rhombohedral Y2Fe17N3 (R-3m), neutral Fe vacancy (site 3 of 4), 44-atom cell, from the pure elements by DFT (PBEsol) -> formation enthalpy 2.30 eV
Cu2FePd8 (C2/m, no. 12) by r²SCAN+rVV10 -> magnetic moment per atom 0.51 μ_B/atom
Mg5O6Zn (P-4m2, no. 115), (110) surface plane, 7.9 Å thick film by rigid-ion Morse (force field) -> specific surface energy 0.85 J/m²
Cu2O8Ti3 (C2/m, no. 12), Sb incorporated on the Ti sublattice (site 1 of 2), on 1 of 6 sublattice sites by WC (remark: not the ground state) -> net spin magnetic moment per cell 3 μB, maximum site-projected spin moment 0.467 μB
Nb2Cu (I4/mcm), (101) surface, 7.6 Å film by HSE06 hybrid DFT -> theoretical Eg 0.00 eV
Zr3Zn4In2 (C2/m) by PET-OMat-S (machine-learned potential) -> Voigt–Reuss–Hill shear modulus 61.82 GPa, VRH-averaged elastic modulus E 152.4 GPa, Poisson's ratio from the Hill-averaged bulk and shear moduli 0.233, longitudinal sound speed in the polycrystalline material 4.895 km s⁻¹, vt (polycrystal) 2.889 km s⁻¹, ΘD (elastic) 356.8 K
AlAs2In2P (P3m1, no. 156), Ge incorporated on the Al sublattice (next to 1 As and 3 P), on 1 of 8 sublattice sites by B3LYP -> theoretical gap between the highest occupied and lowest unoccupied levels 0.000 eV
Ca2GaMnO5 (Cm, no. 8), P incorporated on the O sublattice (next to 1 Ga), on 1 of 20 sublattice sites by DFT (PBEsol) -> density of states within about 0.4 eV of the Fermi energy 0.093 states/eV per atom, spin polarisation in the vicinity of the Fermi level 74.04 %, net spin magnetic moment per cell 14.99 μB, maximum site-projected spin moment 3.331 μB
UPtAl (P-62m), (10-10) surface, 17.8 Å film by MACE-MPA-0 (machine-learned potential) -> specific surface energy 1.56 J/m²
NbGe2 (P6422), (0001) surface, 11.3 Å film by DFT (PBEsol) -> specific surface energy 2.03 J/m²
MoSbTi2 (P4/mmm, no. 123) by r2SCAN meta-GGA -> unit cell dimension a 3.443 Å, lattice parameter c 5.826 Å
ClIPdSe (P-1, no. 2), sheet, thickness of 2 layers by SCAN+rVV10 (remark: doubtful: the cells may differ in a second way, such as a distortion that only some of them made, so their differences needn't come from the stated change) -> ionization energy 6.00 eV